[r2SCAN meta-GGA] Ni3In2Si3O12 in Pnma: magnetic moment = 0.0 μB per atom